First-principles data

Sc$_{4}$NO$_{3}$ (Pm$\bar{3}$m, no. 221) by OFR2 => enthalpy of formation -2.85 eV per atom
ordered Y$_{2}$NBr$_{0.5}$Cl$_{2.5}$ (Cm, no. 8) by PET-OMAD-S (machine-learned potential) => enthalpy of formation -2.20 eV per atom
Ca$_{3}$Al (P$\bar{6}$m2, no. 187) by MACE-MPA-0 (machine-learned potential) => enthalpy of formation 0.03 eV per atom
RbHgAlF$_{6}$ (P312, no. 149) by DFT (LDA) => enthalpy of formation -2.86 eV per atom
BaPt$_{3}$Ni$_{2}$ (P6/mmm, no. 191) by MACE-MPA-0 (machine-learned potential) => enthalpy of formation -0.39 eV per atom
CaRhNiPb2 (I-4m2) by DFT (LDA) => enthalpy of formation -0.15 eV per atom
Pd$_{4}$Au$_{3}$Al (I4/mmm, no. 139) by DFT (LDA) => enthalpy of formation -0.38 eV per atom
Cs4SSe (P4/mmm) by DFT-HSE06 (remark: doubtful: it includes the strain energy of another functional's geometry) => enthalpy of formation -1.13 eV per atom
Ga$_{3}$Al$_{2}$BAs$_{6}$ (P3m1, no. 156) by DFT (LDA) => enthalpy of formation -0.20 eV per atom
TaMnCoAl (F$\bar{4}$3m, no. 216) by PET-OMat-S+D3(BJ) (machine-learned potential) => enthalpy of formation -0.43 eV per atom
In3Al2Sb2As3 (R3m) by DFT-r2SCAN => enthalpy of formation -0.34 eV per atom
stannite Ag2ZnSiSe4 (I-42m) by MS2 (remark: doubtful: it includes the strain energy of another functional's geometry) => enthalpy of formation -0.28 eV per atom
ordered Mg$_{0.5}$Hg$_{0.5}$PbP$_{2}$ (I$\bar{4}$, no. 82) by vdW-DF3-opt1 => enthalpy of formation 0.07 eV per atom
BaSrAgBi (F-43m) by MACE-MPA-0 (machine-learned potential) => enthalpy of formation -0.64 eV per atom
Ba$_{4}$PI$_{5}$ (C2/m, no. 12) by DFT-r2SCAN => enthalpy of formation -2.03 eV per atom
CaMgHgF$_{6}$ (Imm2, no. 44) by DFT-PBEsol => enthalpy of formation -2.89 eV per atom